Computed values

Within B1WC, ordered Zn0.25Cd0.75Se [Amm2] (remark: doubtful: it includes the strain energy of another functional's geometry) is found to have a ΔE_mix vs. P42/mnm ZnSe and P42/mnm CdSe of 12.53 meV/atom.